defect chalcopyrite CdIn2Te4; r²SCAN+rVV10; elongation of the equilibrium shape: 1.07; flatness of the equilibrium shape: 1; share of the equilibrium shape on its main form of face: 45 %; mean surface energy of the equilibrium shape: 0.49 J/m²; formation energy of a 5 nm particle: -0.338 eV per atom; sphericity of the equilibrium shape: 0.95